crystal, case, theory, remark, "log10 of the net rate per site in s⁻¹, ignoring competing reactions (150 °C)", "log10 of the net rate per site in s⁻¹, ignoring competing reactions (250 °C)", "log10 of the net rate per site in s⁻¹, ignoring competing reactions (350 °C)"
non-crystalline SiO2 with 4.1 surface OH groups per square nanometer, "reaction O-[C2H6ClSi]* + Hf(NMe2)4 → O-Hf(NMe2)3* + [C2H6ClSi]NMe2 (Hf(NMe2)4 = tetrakis(dimethylamido)hafnium) at a full inhibitor layer of dichlorodimethylsilane (bound by SiMe2Cl2 + H* → SiC2H6Cl* + HCl; 2.8 per nm²), less one molecule per cell,, 1.45 nm² surface unit cell, gas-phase pressure of 10 Pa", transition-state theory on r²SCAN+rVV10, "not checked against measurements; from a constrained structure, not a true saddle; one patch of a glass that a learned potential made; the slab has a lower form; the true top may be higher; with estimated vibrations", -5.7, -5.7, -5.6
amorphous Si3N4 with 4.3×10¹⁴ cm⁻² NH2 and 4.3×10¹⁴ cm⁻² NH, "reaction N-H* + HfCl4 → N-HfCl3* + HCl at a full inhibitor layer of butanal (bound by butanal → C4H8O*; 0.9 per nm²), 1.16 nm² surface unit cell, gas-phase pressure of 10 Pa", transition-state theory on optB88-vdW//r²SCAN+rVV10, "not checked against measurements; from a constrained structure, not a true saddle; its edge-sharing tetrahedra may be unusually reactive; one patch of a glass that a learned potential made; the slab has a lower form; with estimated vibrations", 3.6, 4.1, 4.1
non-crystalline HfO2 with 6.7 surface OH groups per square nanometer, "reaction O-H* + Hf(NMe2)4 → O-Hf(NMe2)3* + HNMe2 (Hf(NMe2)4 = tetrakis(dimethylamido)hafnium) at a full inhibitor layer of pivalic acid (bound by tBuCOOH + OH* → C5H9O2* + H2O; 3.3 per nm²), 1.19 nm² surface unit cell, gas-phase pressure of 10 Pa", transition-state theory on optB88-vdW//r²SCAN+rVV10, "not checked against measurements; a surface atom is drawn up, over an unknown barrier; an unconfirmed saddle; one patch of a glass that a learned potential made; with estimated vibrations", -24.4, -20.8, -18.3
non-crystalline Al2O3 with 7.2 surface OH groups per square nanometer, "reaction Mo(cht)(CO)3 → Mo(cht)(CO)2* + CO (Mo(cht)(CO)3 = tricarbonyl(cycloheptatriene)molybdenum) at a full inhibitor layer of ethanol (bound by EtOH + OH* → C2H5O* + H2O; 5.4 per nm²), 1.11 nm² surface unit cell, gas-phase pressure of 10 Pa", transition-state theory on rev-vdW-DF2//r²SCAN+rVV10, "not checked against measurements; from a constrained structure, not a true saddle; one patch of a glass that a learned potential made; the final products' energy is unknown; the slab has a lower form; with estimated vibrations", -63.0, -51.4, -43.5